MoSi2 (moly disilicide) in I4/mmm, interstitial Ta diffusion by PBEsol on r2SCAN geometries (remark: not checked against measurements; may not be converged with the cell's size) -> formation energy of the highest transition state for Ta migration, referenced to bulk Ta 8.95 eV
Ta (tantalum metal) in Im-3m, interstitial Cu diffusion by RPBE on r2SCAN geometries (remark: not checked against measurements) -> formation energy of the highest transition state for Cu migration, referenced to bulk Cu 3.52 eV